DFT results

At the r²SCAN level, Cu₁₆Fe₈Si₇AsSe₃₂ (space group C2) shows a volume of 21.2 A^3/atom.